{"compound": "single Sn dopant in the polar phase of HfO2 at a relative chemical potential Δμ(O) of −3 eV", "method": "r2SCAN (Freysoldt)", "depth of the first electron [eV]": 0.781, "optical depth of the first electron [eV]": 2.03, "binding energy [eV]": 0.000}